DFT results

compound & space group & system & experiment & theory & theoretical Eg [eV] \\
\hline
Ca2AuO2Br & R-3m & - & - & HSE06 & 4.07 \\
triclinic Pd8SSe7 & P1, No. 1 & - & - & r2SCAN & 0.00 \\
hexagonal Ca3In3PdSn2 & P-62m, No. 189 & (10-10) face, 19.6 Å film & - & HSE06 & 0.00 \\
monoclinic As5PSc6 & C2/m, No. 12 & (010) face, 11.4 Å film & - & HSE06 & 0.00 \\
rhombohedral Ag3S3SeV & R3m, No. 160 & - & - & LDA & 0.69 \\
trigonal Hf6In2N & P-3m1, No. 164 & (0001) face, 5.1 Å film & - & vdW-DF3-opt2 & 0.00 \\
trigonal BaCa2P2 & P-3m1, No. 164 & (10-11) face, 3.6 Å film & - & HISS & 1.99 \\
tetragonal H4K2Mg & I4/mmm, No. 139 & (001) face, 6.7 Å film & - & PBEsol & 2.89 \\
AlB2-type TaB2 & P6/mmm & - & band gap 0 eV (metallic, no gap) & MN12-SX & 0.00 \\
cubic In2Rh & Fm-3m, No. 225 & (111) face, 7.2 Å film & - & HSE06 & 0.00 \\
TiO & Fm-3m & - & - & LAK & 0.00 \\
tetragonal Ga2LaPdPt & P4/nmm, No. 129 & (100) face, 8.6 Å film & - & HSE12s & 0.00 \\